CrGa3Te6 (R-3m, #166) by r2SCAN+rVV10 => volume 28 Å³ per atom